SnKHI<sub>2</sub> [P2<sub>1</sub>/m], constrained to the KSnFI<sub>2</sub> lattice by HSE => calculated band gap 3.0 eV
TaNb3C2N2 [P-6m2] by GGA-PBEsol => elastic constant C33 642.4 GPa, elastic constant C44 129.0 GPa, Poisson's ratio (Hill average) 0.281, longitudinal speed of sound in a polycrystal 7.477 km/s, transverse speed of sound in a polycrystal 4.125 km/s, elastic Debye temperature 621.3 K